We ran r2SCAN on r2SCAN+rVV10 geometries on an O atom (bonded to C; 2.7 Å above the adsorbate-free surface's top heavy atom; one of 2 alike) of intact adsorbed W(CO)6 on HfO2(-111) (monoclinic, clean surface) (coverage 0.76 per nm²) and found that its initial-state Bader charge of O (no core hole) is -1.15 e, its O Bader charge (core-hole state, incl. hole charge) is -0.69 e, its adsorbate Bader electron gain in the core-hole state (overstates charge transfer) is 0.14 and its initial-state ΔBE(O 1s) range across like atoms (max − min) is 0.26 eV.

When a surface O atom (bonded to Si, and to Hf of the adsorbate; 0.4 Å below the adsorbate-free surface's top heavy atom) beside the adsorbed product of the step O-Hf(NEtMe)3* + O → O-HfO(NEtMe)2* + NEtMe (earlier: Hf(NEtMe)4 binds at O-H and loses NEtMe as HNEtMe) on α-cristobalite SiO2(101) surface with 4.9 single silanol groups per nm² (coverage 0.61 per nm²) is calculated with r2SCAN on r2SCAN+rVV10 geometries (remark: the product may have lower forms), the initial-state Bader charge of O (no core hole) is -1.49 e and the O Bader charge (core-hole state, incl. hole charge) is -0.84 e.